Relaxed structures from a DFT study of interstitial Cu at the intrinsic stacking fault on (111) in C (Fd-3m)

They can include metastable forms, forms that only their symmetry keeps from distorting, and reference structures, such as a clean host or a free molecule. Many lattices were held, and may come from another functional. Learned potentials proposed many of the starting structures, and made any amorphous part.

A periodic cell with the fault and a point defect at one site (264 C and 1 Cu atoms, charge +1), relaxed in r2SCAN:
265
Lattice="7.5537 -4.3611 0 0 8.7223 0 0 0 22.6721" pbc="T T T"
Cu 1.169 0.762 0.899
C 6.277 -2.172 1.536
C 5.047 -0.002 1.523
C 7.545 0.015 1.524
C 3.793 2.192 1.53
C 6.28 2.163 1.525
C 2.525 4.382 1.525
C 5.016 4.36 1.525
C 1.256 6.521 1.531
C 3.783 6.532 1.523
C 2.614 -0.053 1.597
C 1.281 2.329 1.652
C 7.431 4.268 1.67
C 6.295 -0.719 2.044
C 5.037 1.445 2.043
C 7.541 1.452 2.044
C 3.771 3.645 2.043
C 2.525 5.817 2.043
C 5.027 5.81 2.044
C 3.821 -0.753 2.062
C 2.584 1.502 2.122
C 6.225 3.594 2.077
C 1.259 3.71 2.075
C 1.248 7.912 2.129
C 7.472 -2.863 2.153
C 7.534 -2.896 3.645
C 3.788 -0.734 3.609
C 6.292 -0.723 3.597
C 2.532 1.462 3.63
C 5.034 1.451 3.596
C 7.547 1.453 3.597
C 3.773 3.638 3.597
C 6.269 3.621 3.621
C 1.256 3.66 3.618
C 2.518 5.816 3.596
C 5.03 5.813 3.597
C 1.259 7.977 3.634
C 5.039 -1.456 4.116
C 7.548 -1.438 4.13
C 1.257 0.727 4.12
C 3.785 0.723 4.124
C 6.291 0.727 4.11
C 2.517 2.92 4.124
C 5.023 2.902 4.123
C 7.541 2.899 4.126
C 1.256 5.1 4.121
C 3.774 5.089 4.11
C 6.278 5.083 4.13
C 2.525 7.262 4.125
C 5.037 -1.455 5.655
C 7.55 -1.446 5.661
C 1.257 0.727 5.656
C 3.779 0.724 5.658
C 6.292 0.727 5.653
C 2.516 2.913 5.659
C 5.027 2.904 5.658
C 7.547 2.904 5.659
C 1.257 5.095 5.658
C 3.774 5.088 5.653
C 6.285 5.085 5.661
C 2.521 7.266 5.659
C 6.292 -2.18 6.169
C 2.518 -0.001 6.167
C 5.036 -0.001 6.167
C 7.551 0.005 6.169
C 1.257 2.184 6.167
C 3.773 2.18 6.17
C 6.289 2.179 6.168
C 2.516 4.365 6.168
C 5.029 4.359 6.17
C 7.549 4.36 6.167
C 1.257 6.543 6.17
C 3.777 6.54 6.168
C 3.777 -2.181 7.704
C 6.293 -2.18 7.704
C 2.517 0 7.703
C 5.035 -0.001 7.704
C 7.552 0.002 7.704
C 1.257 2.181 7.703
C 3.774 2.18 7.705
C 6.292 2.18 7.704
C 2.516 4.363 7.704
C 5.032 4.36 7.705
C 7.552 4.361 7.703
C 1.258 6.543 7.705
C 7.552 -2.907 8.214
C 1.258 -0.726 8.215
C 3.776 -0.727 8.214
C 6.294 -0.727 8.215
C 2.516 1.454 8.215
C 5.034 1.453 8.215
C 7.552 1.455 8.216
C 1.257 3.635 8.214
C 3.775 3.634 8.216
C 6.293 3.634 8.214
C 2.517 5.815 8.215
C 5.034 5.814 8.216
C 5.035 -2.908 9.749
C 7.553 -2.907 9.749
C 1.258 -0.726 9.749
C 3.776 -0.727 9.749
C 6.294 -0.727 9.749
C 2.517 1.454 9.749
C 5.035 1.453 9.749
C 1.258 3.635 9.749
C 3.776 3.634 9.749
C 6.294 3.634 9.749
C -0.001 5.815 9.749
C 2.517 5.815 9.749
C 6.294 -3.634 10.264
C 2.517 -1.453 10.264
C 5.035 -1.454 10.264
C 1.258 0.727 10.264
C 3.776 0.727 10.264
C 6.294 0.727 10.264
C -0.001 2.908 10.264
C 2.517 2.907 10.264
C 5.035 2.907 10.264
C 1.258 5.088 10.264
C 3.776 5.088 10.264
C 0 7.269 10.264
C 6.295 -3.634 11.821
C 2.518 -1.454 11.821
C 5.036 -1.454 11.821
C 1.259 0.727 11.821
C 3.777 0.727 11.821
C 6.295 0.727 11.821
C 0 2.907 11.821
C 2.518 2.907 11.821
C 5.036 2.907 11.821
C 1.259 5.088 11.821
C 3.777 5.088 11.821
C 0 7.269 11.821
C 5.036 -2.907 12.341
C 1.259 -0.727 12.341
C 3.777 -0.727 12.34
C 6.295 -0.727 12.34
C 0 1.454 12.341
C 2.518 1.454 12.341
C 5.036 1.454 12.34
C 1.259 3.634 12.34
C 3.777 3.634 12.34
C 6.295 3.634 12.34
C 0 5.815 12.34
C 2.518 5.815 12.34
C 5.036 -2.907 13.897
C 1.26 -0.727 13.898
C 3.778 -0.727 13.897
C 6.295 -0.727 13.897
C 0.001 1.454 13.898
C 2.519 1.454 13.898
C 5.037 1.454 13.897
C 1.26 3.634 13.897
C 3.778 3.634 13.897
C 6.296 3.635 13.897
C 0.001 5.814 13.897
C 2.519 5.814 13.897
C 6.296 -3.634 14.412
C 2.519 -1.454 14.412
C 5.036 -1.453 14.412
C 1.26 0.727 14.413
C 3.778 0.727 14.412
C 6.296 0.727 14.413
C 0.001 2.908 14.412
C 2.519 2.908 14.412
C 5.038 2.908 14.412
C 1.26 5.087 14.412
C 3.778 5.088 14.413
C 0.001 7.268 14.412
C 6.296 -3.634 15.946
C 2.52 -1.455 15.946
C 5.036 -1.453 15.946
C 1.261 0.727 15.947
C 3.78 0.727 15.946
C 6.296 0.727 15.947
C 0.001 2.908 15.946
C 2.521 2.908 15.946
C 5.039 2.908 15.945
C 1.261 5.086 15.945
C 3.779 5.088 15.947
C 0.002 7.267 15.946
C 3.778 -2.181 16.458
C 6.294 -2.179 16.455
C 0 -0.001 16.456
C 2.522 -0.001 16.456
C 5.037 0 16.458
C 1.261 2.182 16.456
C 3.783 2.182 16.454
C 6.297 2.18 16.458
C 0.001 4.36 16.458
C 2.52 4.36 16.458
C 5.038 4.362 16.458
C 1.261 6.537 16.454
C 3.778 -2.182 17.995
C 6.292 -2.178 17.988
C 2.524 -0.002 17.99
C 5.038 0.001 17.995
C 1.262 2.184 17.99
C 3.786 2.184 17.987
C 6.298 2.179 17.995
C 0.001 4.36 17.994
C 2.522 4.36 17.995
C 5.038 4.362 17.994
C 1.261 6.534 17.987
C 0 8.72 17.99
C 5.035 -2.906 18.506
C 7.547 -2.903 18.491
C 3.782 -0.729 18.508
C 6.294 -0.726 18.506
C 2.532 1.459 18.489
C 5.042 1.455 18.506
C 1.262 3.636 18.507
C 3.783 3.636 18.505
C 6.295 3.632 18.507
C 0.002 5.81 18.505
C 2.521 5.811 18.507
C 1.262 7.982 18.489
C 5.034 -2.906 20.046
C 7.543 -2.9 20.017
C 3.784 -0.73 20.049
C 6.294 -0.725 20.046
C 2.538 1.463 20.011
C 5.043 1.454 20.047
C 1.262 3.639 20.047
C 3.785 3.638 20.045
C 6.293 3.63 20.047
C 0.002 5.808 20.045
C 2.521 5.809 20.047
C 1.262 7.975 20.012
C 1.267 0.724 20.444
C 7.549 -1.446 20.55
C 2.531 2.917 20.548
C 7.552 2.892 20.547
C 6.285 5.09 20.549
C 5.041 -1.456 20.569
C 3.791 0.728 20.551
C 6.297 0.725 20.568
C 5.036 2.905 20.568
C 1.261 5.09 20.568
C 3.78 5.088 20.568
C 2.524 7.257 20.552
C 1.293 0.712 21.87
C 5.046 -1.459 22.122
C 7.548 -1.429 22.096
C 3.808 0.724 22.099
C 6.296 0.725 22.12
C 2.538 2.938 22.094
C 5.031 2.903 22.12
C 7.538 2.876 22.093
C 1.261 5.095 22.121
C 3.78 5.089 22.12
C 6.27 5.082 22.094
C 2.536 7.245 22.099
C 2.597 -0.044 22.54
C 1.272 2.285 22.52
C 7.469 4.299 22.509
C 6.307 -2.188 22.642
C 5.052 -0.006 22.638
C 7.552 0.014 22.638
C 3.773 2.178 22.639
C 6.283 2.167 22.638
C 2.524 4.379 22.638
C 5.023 4.355 22.638
C 1.26 6.548 22.639
C 3.79 6.532 22.638

A periodic cell with the fault and a point defect at one site (264 C and 1 Cu atoms, charge +1), relaxed in r2SCAN:
265
Lattice="7.5537 -4.3611 0 0 8.7223 0 0 0 22.6721" pbc="T T T"
C 2.586 -0.126 1.313
C 7.527 4.328 1.403
C 6.299 -2.18 1.501
C 5.049 -0.005 1.492
C 7.55 0.001 1.502
C 1.28 2.249 1.479
C 3.851 2.223 1.454
C 6.308 2.172 1.493
C 2.533 4.369 1.501
C 5.054 4.371 1.496
C 1.257 6.463 1.456
C 3.795 6.52 1.493
C 1.238 7.875 1.695
C 5.048 -2.912 2.02
C 3.796 -0.759 1.984
C 6.3 -0.731 2.021
C 7.55 1.437 2.017
C -0.001 1.455 2.011
C 5.06 1.453 2.012
C 2.623 1.657 1.971
C 6.301 3.623 2.008
C 1.257 3.664 2.021
C 3.806 3.664 2.013
C 2.528 5.809 2.019
Cu 1.643 0.415 2.763
C 7.48 -2.908 3.648
C 3.753 -0.713 3.57
C 6.283 -0.726 3.576
C 7.543 1.435 3.579
C 5.066 1.46 3.571
C 2.693 1.616 3.574
C 1.252 3.639 3.579
C 6.287 3.635 3.576
C 3.791 3.67 3.576
C 2.505 5.816 3.584
C 5.012 5.825 3.576
C 1.181 7.908 3.897
C 5.019 -1.446 4.091
C 7.539 -1.449 4.111
C 6.297 0.72 4.093
C 3.816 0.759 4.095
C 5.037 2.917 4.092
C 7.493 2.857 4.143
C 2.528 2.964 4.118
C 1.248 5.087 4.099
C 3.77 5.106 4.096
C 6.244 5.09 4.11
C 2.505 7.248 4.168
C 1.064 0.666 4.359
C 5.023 -1.448 5.646
C 3.775 0.738 5.649
C 6.285 0.726 5.648
C 5.028 2.912 5.647
C 7.543 -1.446 5.659
C 2.513 2.925 5.662
C 7.516 2.889 5.694
C 1.249 5.089 5.651
C 3.768 5.094 5.651
C 6.27 5.089 5.663
C 2.526 7.257 5.692
C 1.243 0.75 5.77
C 6.281 -2.175 6.165
C 2.521 0.003 6.191
C 5.028 0.002 6.162
C 7.543 0.004 6.166
C 1.25 2.206 6.202
C 3.77 2.189 6.164
C 6.272 2.173 6.184
C 2.51 4.371 6.17
C 5.021 4.363 6.169
C 7.518 4.354 6.217
C 1.246 6.535 6.183
C 3.777 6.54 6.182
C 6.285 -2.177 7.708
C 2.519 0.002 7.721
C 5.029 0.002 7.706
C 7.545 0.004 7.709
C 1.252 2.198 7.726
C 3.77 2.185 7.707
C 6.278 2.177 7.718
C 2.511 4.367 7.71
C 5.024 4.362 7.711
C 7.532 4.358 7.733
C 1.25 6.54 7.716
C 3.776 6.541 7.716
C 7.543 -2.902 8.228
C 3.774 -0.727 8.226
C 6.287 -0.724 8.219
C 2.513 1.46 8.226
C 5.025 1.453 8.224
C 7.543 1.454 8.225
C 1.251 3.644 8.229
C 3.768 3.637 8.221
C 6.278 3.631 8.233
C 2.513 5.817 8.225
C 5.03 5.815 8.224
C 1.251 7.995 8.226
C 7.547 -2.904 9.76
C 3.774 -0.726 9.759
C 6.289 -0.725 9.756
C 2.514 1.456 9.759
C 5.028 1.453 9.758
C 7.548 1.454 9.759
C 1.254 3.64 9.761
C 3.771 3.635 9.757
C 6.285 3.633 9.762
C 2.514 5.816 9.759
C 5.032 5.815 9.758
C 1.254 7.996 9.759
C 5.032 -1.453 10.273
C 7.549 -1.451 10.274
C 1.254 0.729 10.272
C 3.772 0.728 10.274
C 6.289 0.727 10.273
C 2.513 2.91 10.274
C 5.029 2.907 10.275
C 7.548 2.908 10.274
C 1.254 5.091 10.275
C 3.773 5.089 10.273
C 6.289 5.089 10.275
C 2.514 7.269 10.274
C 2.516 -1.453 11.83
C 5.034 -1.453 11.83
C 7.551 -1.453 11.83
C 1.257 0.727 11.83
C 3.775 0.727 11.831
C 6.292 0.727 11.83
C 2.516 2.908 11.83
C 5.033 2.907 11.831
C 7.552 2.907 11.83
C 1.257 5.089 11.831
C 3.775 5.088 11.83
C 6.292 5.088 11.831
C 5.034 -2.907 12.349
C 7.552 -2.907 12.349
C 1.258 -0.727 12.349
C 3.776 -0.727 12.349
C 6.293 -0.727 12.349
C 2.516 1.454 12.349
C 5.034 1.454 12.35
C 7.552 1.454 12.349
C 1.257 3.635 12.349
C 3.775 3.634 12.35
C 6.293 3.634 12.349
C 2.517 5.815 12.349
C 5.037 -2.908 13.906
C 1.26 -0.727 13.905
C 3.778 -0.727 13.906
C 6.296 -0.727 13.906
C 0.001 1.453 13.905
C 2.519 1.453 13.905
C 5.037 1.453 13.906
C 1.26 3.634 13.906
C 3.778 3.634 13.906
C 6.296 3.634 13.906
C 0.001 5.814 13.906
C 2.519 5.814 13.906
C 6.296 -3.635 14.421
C 2.519 -1.454 14.421
C 5.037 -1.454 14.421
C 1.26 0.726 14.42
C 3.778 0.726 14.421
C 6.296 0.726 14.421
C 0.001 2.907 14.421
C 2.519 2.907 14.42
C 5.037 2.907 14.421
C 1.26 5.087 14.421
C 3.778 5.087 14.421
C 0.002 7.268 14.42
C 6.298 -3.635 15.954
C 2.521 -1.455 15.954
C 5.039 -1.455 15.954
C 1.263 0.726 15.954
C 3.78 0.726 15.954
C 6.298 0.725 15.954
C 0.003 2.906 15.954
C 2.521 2.906 15.953
C 5.04 2.906 15.954
C 1.262 5.086 15.954
C 3.78 5.087 15.953
C 0.004 7.267 15.953
C 3.78 -2.182 16.464
C 6.298 -2.182 16.464
C 0.004 -0.001 16.464
C 2.522 -0.001 16.465
C 5.04 -0.001 16.464
C 1.263 2.179 16.464
C 3.781 2.179 16.464
C 6.3 2.179 16.463
C 0.004 4.359 16.464
C 2.522 4.359 16.464
C 5.04 4.36 16.464
C 1.263 6.54 16.464
C 3.783 -2.183 17.997
C 6.3 -2.182 17.999
C 0.006 -0.001 17.999
C 2.525 -0.002 18
C 5.043 -0.002 17.999
C 1.265 2.178 17.998
C 3.785 2.179 17.999
C 6.303 2.179 17.997
C 0.006 4.358 17.999
C 2.524 4.357 17.998
C 5.042 4.36 17.999
C 1.265 6.538 17.999
C 5.041 -2.908 18.509
C 1.266 -0.729 18.509
C 3.785 -0.729 18.509
C 6.302 -0.729 18.511
C 0.006 1.453 18.509
C 2.526 1.453 18.509
C 5.046 1.453 18.507
C 1.266 3.629 18.509
C 3.785 3.632 18.51
C 6.302 3.633 18.507
C 0.007 5.811 18.509
C 2.525 5.809 18.507
C 5.041 -2.908 20.043
C 1.268 -0.731 20.044
C 3.789 -0.73 20.042
C 6.303 -0.729 20.049
C 0.006 1.454 20.044
C 2.529 1.454 20.044
C 5.05 1.454 20.04
C 1.267 3.628 20.044
C 3.788 3.633 20.046
C 6.303 3.634 20.041
C 0.008 5.808 20.043
C 2.527 5.805 20.039
C 6.297 -3.632 20.549
C 3.797 0.73 20.545
C 2.53 7.255 20.543
C 5.045 -1.457 20.561
C 1.267 0.73 20.551
C 6.305 0.724 20.56
C 0.008 2.905 20.561
C 2.529 2.907 20.558
C 5.051 2.909 20.554
C 1.267 5.076 20.551
C 3.786 5.084 20.559
C 0.007 7.261 20.55
C 6.294 -3.629 22.08
C 5.047 -1.457 22.104
C 1.267 0.733 22.084
C 3.806 0.734 22.071
C 6.306 0.723 22.102
C 0.007 2.908 22.103
C 2.536 2.912 22.098
C 5.056 2.912 22.09
C 1.268 5.069 22.084
C 3.788 5.084 22.101
C 2.534 7.246 22.066
C 0.005 7.256 22.081
C 2.553 0.001 22.531
C 6.305 -2.183 22.618
C 5.05 -0.003 22.614
C 1.273 2.191 22.61
C 3.809 2.192 22.594
C 6.306 2.176 22.613
C 0.007 4.357 22.62
C 2.53 4.361 22.618
C 5.048 4.363 22.614
C 7.538 4.365 22.565
C 1.267 6.505 22.576
C 3.79 6.531 22.613

A periodic cell with the fault and a point defect at one site (264 C and 1 Cu atoms, charge +1), relaxed in r2SCAN:
265
Lattice="7.5537 -4.3611 0 0 8.7223 0 0 0 22.6721" pbc="T T T"
C 2.595 -0.046 1.408
C 1.26 2.267 1.416
C 7.479 4.315 1.411
C 6.237 -2.147 1.474
C 5.042 0.007 1.5
C 7.544 0 1.5
C 3.838 2.216 1.472
C 6.299 2.171 1.5
C 2.529 4.361 1.5
C 5.031 4.369 1.5
C 1.259 6.467 1.47
C 3.774 6.532 1.499
C 7.436 -2.835 1.92
C 2.639 1.53 1.914
C 1.257 7.847 1.902
C 3.795 -0.738 2.011
C 6.284 -0.713 2.019
C 7.547 1.435 2.019
C 5.054 1.456 2.019
C 3.789 3.649 2.019
C 6.278 3.623 2.011
C 1.26 3.655 2.012
C 2.526 5.797 2.019
C 5.019 5.817 2.019
Cu 1.267 0.708 2.633
C 3.769 -0.722 3.575
C 6.282 -0.715 3.577
C 7.55 1.438 3.577
C 5.051 1.46 3.577
C 1.259 3.628 3.575
C 3.79 3.646 3.577
C 6.302 3.639 3.575
C 2.521 5.799 3.577
C 5.021 5.821 3.577
C 7.468 -2.855 3.683
C 2.604 1.508 3.685
C 1.258 7.892 3.69
C 5.028 -1.448 4.094
C 7.537 -1.428 4.118
C 3.806 0.731 4.118
C 6.294 0.727 4.095
C 2.535 2.934 4.118
C 5.043 2.913 4.094
C 7.541 2.88 4.119
C 1.259 5.08 4.095
C 3.777 5.089 4.095
C 6.266 5.092 4.117
C 2.53 7.242 4.119
C 1.256 0.735 4.341
C 5.033 -1.451 5.646
C 6.295 0.728 5.647
C 5.038 2.91 5.646
C 1.259 5.086 5.646
C 3.777 5.089 5.647
C 7.55 -1.441 5.664
C 3.789 0.725 5.664
C 2.522 2.921 5.665
C 7.545 2.899 5.665
C 6.283 5.086 5.664
C 2.526 7.26 5.665
C 1.258 0.729 5.768
C 3.781 -2.183 6.169
C 6.29 -2.177 6.167
C 2.533 -0.008 6.2
C 5.04 -0.001 6.168
C 7.553 0.006 6.168
C 1.259 2.2 6.201
C 3.781 2.184 6.167
C 6.291 2.178 6.169
C 2.519 4.367 6.169
C 5.031 4.36 6.168
C 7.538 4.353 6.2
C 1.259 6.537 6.167
C 3.78 -2.182 7.709
C 6.292 -2.179 7.708
C 2.528 -0.005 7.724
C 5.039 -0.001 7.709
C 1.259 2.194 7.725
C 3.779 2.183 7.708
C 6.292 2.179 7.709
C 0 4.366 7.709
C 2.518 4.366 7.709
C 5.033 4.36 7.709
C 7.543 4.356 7.725
C 1.259 6.54 7.708
C 5.036 -2.908 8.221
C 7.551 -2.905 8.225
C 3.783 -0.73 8.228
C 6.296 -0.725 8.221
C 2.521 1.456 8.225
C 5.036 1.453 8.221
C 7.553 1.455 8.221
C 1.259 3.642 8.228
C 3.776 3.636 8.221
C 6.289 3.631 8.228
C 2.519 5.816 8.221
C 1.259 7.993 8.225
C 5.036 -2.908 9.757
C 7.552 -2.906 9.759
C 3.78 -0.728 9.76
C 6.295 -0.726 9.757
C 2.519 1.455 9.759
C 5.036 1.453 9.757
C 1.259 3.639 9.76
C 3.776 3.635 9.757
C 6.291 3.633 9.76
C 0 5.816 9.757
C 2.518 5.816 9.757
C 1.259 7.994 9.759
C 2.519 -1.454 10.274
C 5.037 -1.454 10.274
C 1.259 0.727 10.272
C 3.778 0.726 10.274
C 6.295 0.727 10.272
C 0 2.909 10.274
C 2.518 2.909 10.274
C 5.034 2.907 10.274
C 7.553 2.907 10.274
C 1.259 5.09 10.274
C 3.777 5.088 10.272
C 6.294 5.088 10.274
C 6.295 -3.634 11.831
C 2.518 -1.454 11.831
C 5.037 -1.454 11.831
C 1.259 0.727 11.83
C 3.777 0.727 11.831
C 6.295 0.727 11.83
C 0 2.908 11.831
C 2.518 2.908 11.831
C 5.035 2.907 11.831
C 1.259 5.089 11.831
C 3.777 5.088 11.83
C 0 7.269 11.831
C 1.259 -0.727 12.35
C 0 1.454 12.35
C 2.518 1.454 12.35
C 6.295 3.634 12.35
C 5.036 -2.907 12.35
C 3.777 -0.727 12.35
C 6.295 -0.727 12.35
C 5.036 1.454 12.35
C 1.259 3.635 12.35
C 3.777 3.635 12.35
C 0 5.815 12.35
C 2.518 5.815 12.35
C 5.036 -2.907 13.907
C 1.259 -0.727 13.907
C 3.777 -0.727 13.907
C 6.295 -0.727 13.907
C 0 1.454 13.907
C 2.518 1.454 13.907
C 5.036 1.454 13.907
C 1.259 3.635 13.907
C 3.777 3.635 13.907
C 6.295 3.634 13.907
C 0 5.815 13.907
C 2.518 5.815 13.907
C 6.295 -3.634 14.423
C 2.518 -1.453 14.423
C 5.036 -1.454 14.423
C 1.259 0.727 14.422
C 3.777 0.727 14.423
C 6.295 0.727 14.423
C 0 2.907 14.423
C 2.518 2.907 14.423
C 5.036 2.908 14.423
C 1.259 5.088 14.423
C 3.777 5.088 14.423
C 0 7.269 14.423
C 6.295 -3.634 15.957
C 2.518 -1.454 15.957
C 5.036 -1.454 15.957
C 1.26 0.727 15.956
C 3.777 0.727 15.957
C 6.295 0.727 15.956
C 0.001 2.907 15.957
C 2.519 2.907 15.957
C 5.037 2.908 15.957
C 1.26 5.088 15.957
C 3.777 5.088 15.956
C 0.001 7.269 15.957
C 3.777 -2.181 16.467
C 6.295 -2.18 16.468
C 0.001 0 16.468
C 2.518 0 16.468
C 5.036 0 16.467
C 1.26 2.18 16.467
C 3.778 2.181 16.468
C 6.296 2.181 16.467
C 0 4.361 16.467
C 2.519 4.361 16.467
C 5.037 4.361 16.467
C 1.26 6.541 16.468
C 3.777 -2.181 18.002
C 6.295 -2.18 18.003
C 0.001 0 18.003
C 2.518 0 18.003
C 5.036 0 18.002
C 1.26 2.18 18.003
C 3.778 2.181 18.003
C 6.296 2.18 18.002
C 0 4.36 18.002
C 2.519 4.36 18.002
C 5.037 4.361 18.002
C 1.26 6.541 18.003
C 5.035 -2.907 18.513
C 1.26 -0.728 18.514
C 3.777 -0.727 18.512
C 6.294 -0.726 18.513
C 0 1.454 18.514
C 2.519 1.454 18.514
C 5.038 1.454 18.513
C 1.26 3.633 18.512
C 3.779 3.635 18.513
C 6.296 3.634 18.512
C 0.001 5.813 18.513
C 2.519 5.813 18.513
C 5.033 -2.906 20.048
C 3.777 -0.727 20.047
C 6.292 -0.726 20.048
C 5.04 1.455 20.048
C 1.26 3.632 20.047
C 3.781 3.635 20.048
C 6.296 3.634 20.047
C 0.001 5.81 20.048
C 2.519 5.81 20.048
C 7.552 -2.907 20.05
C 2.521 1.454 20.05
C 1.26 7.992 20.05
C 6.29 -3.632 20.557
C 5.032 -1.452 20.559
C 7.55 -1.451 20.557
C 1.26 0.726 20.561
C 3.783 0.729 20.557
C 6.296 0.726 20.563
C 2.524 2.91 20.557
C 5.042 2.91 20.559
C 1.26 5.081 20.558
C 3.778 5.087 20.563
C 0 7.262 20.557
C 2.519 7.262 20.557
C 5.029 -1.45 22.096
C 7.545 -1.447 22.091
C 1.26 0.726 22.098
C 3.79 0.731 22.09
C 6.295 0.726 22.105
C 2.529 2.915 22.091
C 5.045 2.912 22.096
C 7.552 2.894 22.09
C 1.26 5.077 22.095
C 3.778 5.087 22.105
C 6.284 5.092 22.09
C 2.521 7.255 22.09
C 6.277 -2.171 22.602
C 2.536 -0.01 22.581
C 5.039 0.002 22.619
C 7.551 0 22.619
C 1.26 2.199 22.584
C 3.797 2.191 22.601
C 6.296 2.177 22.619
C 2.522 4.361 22.619
C 5.034 4.363 22.619
C 7.537 4.351 22.582
C 1.26 6.517 22.599
C 3.777 6.538 22.619
